DFT results

Formula & Symmetry & Case & Theory & Density of states within about 0.4 eV of the Fermi level [states/eV per atom] \\
\hline
MoSiC$_{2}$ & P3m1 & +3% equibiaxial strain in (11$\bar{2}$0) & DFT-LDA & 0.454 \\
Ba3TaTi2O9 & P4/mmm & +2% biaxial strain in the (001) plane, other dimensions held & WC & 0.196 \\